Calculated properties

Formula & Space group & Case & Theory & Remark & Separation between the molybdenum atom and each of its 4 nearest arsenic atoms [Å] & Harmonic molybdenum–arsenic stretch constant for the 4 closest arsenic atoms [eV/Å²] \\
\hline
cubic BAs & F-43m & Mo on B's site, charge +1, 2 unpaired electrons & hybrid DFT (HSE06) & from a small supercell, whose images affect the defect strongly & 2.36 & 15.7 \\